First-principles data

We ran r²SCAN on Ta_La in rhombohedral LaAlO3 (R-3c, no. 167) (remark: the spin is unsure) and found that its μ_Ta in the PAW sphere at defect charge state q = -1 is 0.73 μB. When interstitial Ta in InAlP2 (P-4m2) is calculated with r²SCAN (remark: the spin is unsure; a lower state may be missing), the μ_Ta in the PAW sphere at defect charge state q = +2 is 1.50 μB, the μ_Ta in the PAW sphere at defect charge state q = +1 is 1.02 μB and the μ_Ta in the PAW sphere at defect charge state q = 0 is 0.55 μB. We ran r²SCAN on Ta_Zn in zinc blende ZnS (F-43m, no. 216) (remark: the spin is unsure) and found that its μ_Ta in the PAW sphere at defect charge state q = 0 is 1.65 μB.